[r2SCAN meta-GGA] RuN2 [Pnnm]: C44 = 99.6 GPa, C55 = 283 GPa, C66 = 131 GPa
[r2SCAN+rVV10] Y6SbTe3S2 [C2/m]: bare plasma frequency ωpl = 3.02 eV, Fermi-surface rms average of vF = 4.73 ×10⁵ m/s, product of electrical resistivity ρ and carrier mean free path λ = 27.0 ×10⁻¹⁶ Ω m², lowest free-carrier plasma energy = 1.99 eV, maximum plasma frequency = 3.50 eV, resistivity–mean free path product along the best axis = 21.3 ×10⁻¹⁶ Ω m²
[r2SCAN meta-GGA] ScRhGa2 [Cmcm]: Sc 3d orbital occupancy per atom = 1.7, normalized first moment of the occupied Sc 3d projected density of states about EF = -2.05 eV, Rh 4d orbital occupancy per atom = 8.4, normalized first moment of the occupied Rh 4d projected density of states about EF = -2.66 eV, Ga 4s orbital occupancy per atom = 1.1, normalized first moment of the occupied Ga 4s projected density of states about EF = -6.91 eV
[r2SCAN+rVV10 shifted to the HSE06 gap] Na2PaBr6 [P-31c]: RI (long-wavelength limit) = 1.74, ε_inf = 3.03, 589 nm refractive index = 1.77, static electronic birefringence = 0.016, birefringence value (Δn) at λ = 589 nm = 0.018, Abbe no. = 38